Calculated properties

We ran B3LYP-D4/C-PCM with 12 explicit outer waters on HS2O3⁻ in water (singlet, protonated at S; ligand, in any protonation state: thiosulfate) (remark: a structure keeps a stray imaginary mode) and found that its mean number of H-bonds donated by the solute to the outer waters is 0.7 and its avg. no. of H-bonds accepted from outer H₂O is 5.7.